Computed values

Compound	Symmetry	Functional	Result
orthorhombic YLaO₃	Pnma	r²SCAN	stiffness coefficient c44 65.8 GPa; stiffness coefficient c55 63.4 GPa; stiffness coefficient c66 73.3 GPa
InZrSc₁₄	Amm2	r²SCAN	local magnetic moment on Zr 0.15 μ_B